First-principles data

Crystal; Symmetry; System; Functional; Remark; Result
ZrSnSSe3; -; sheet; HSE03; doubtful: the run may have ended in a false, metastable or unconverged electronic or spin state; calculated bandgap energy 0.00 eV
Ga3PAsSb; P3m1; -; DFT (PBEsol); -; "a-axis lattice constant 4.060 Å; lattice parameter c 9.968 Å; ρ_calc 5.098 g/cm^3; nearest-neighbor distance averaged over all atoms 2.439 Å"
Sc2GaAl2N5; C2/m; -; PET-MAD-S 1.6+D3(BJ) (machine-learned potential); -; "isotropic shear modulus μ (Hill approximation) 171.7 GPa; Young's modulus (Voigt–Reuss–Hill average) 412.2 GPa"
Al2S2Se; P-3m1; -; PBE+D3(BJ); -; lowest optical-branch frequency at the BZ center (negative for an imaginary mode) -111.3 cm⁻¹